{"compound": "decomposition of surface-bound SiHF3 to surface-bound SiF3 and hydrogen adatom on Mo(321)", "method": "rev-vdW-DF2", "remark": "this method missed its lab check; the path may rise further; it probably has a faster way to split; only an estimate, as no saddle converged", "activation barrier from the adsorbed reactant [eV]": 0.19, "energy of the transition state relative to the gas-phase reactant [eV]": -0.18}
{"compound": "Ir(111): AlH2(acac)* -> AlH2* + acac*", "system": "acac: acetylacetonate", "method": "RPBE//rev-vdW-DF2", "remark": "a bond is so stretched that an adsorbate may be little more than its pieces; the path may rise further; the barrier may be far too high, as the path may not begin at the reactant's lowest pose; only an estimate, as no saddle converged", "activation barrier from the adsorbed reactant [eV]": 4.33}